DFT results

r2SCAN+rVV10 gives the reaction O-ZnCl* + H2O → O-Zn(OH)* + HCl (co-reactant's ligand exchange; following O-H* + ZnCl2 → O-ZnCl* + HCl; the grafted Zn is bonded to one O and one OH of the surface) on α-cristobalite SiO2(101) at a hydroxyl coverage of 4.9 nm⁻² (one OH per silanol Si) (slab area 1.63 nm² per cell) a lower bound on the imaginary barrier frequency ω‡ of 555 cm⁻¹.